Calculated properties

| Formula | Space group | Theory | Position of the reflectivity dip [nm] | R_min at the reflectivity dip [%] |
|---|---|---|---|---|
| TiFeNiGa | F-43m | DFT (r2SCAN) | 740 | 48 |
| bcc cobalt metal | - | DFT (r2SCAN) | 610 | 33 |
| Ca5YAg6 | Cmmm | DFT (r2SCAN) | 670 | 53 |
| Ba2FeRhO6 | Fm-3m | r²SCAN+U | 530 | 15 |
| NiCu3Zn4 | P4/mmm | DFT (r2SCAN) | 500 | 48 |
| La3Mg3Pt2Cu | P-62m | DFT (r2SCAN) | 400 | 38 |
| Ca2LaAlO | P4/mmm | DFT (r2SCAN) | 740 | 44 |
| Ag5Zn4Al | P4/mmm | DFT (r2SCAN) | 630 | 59 |
| RbPtPb2 | Cmcm | DFT (r2SCAN) | 400 | 40 |
| Hf2ZrRh3 | P-3m1 | DFT (r2SCAN) | 400 | 36 |
| Mg2TaNbN4 | P2/m | DFT (r2SCAN) | 580 | 8 |
| La6YS8 | Fm-3m | r²SCAN+rVV10 | 580 | 9 |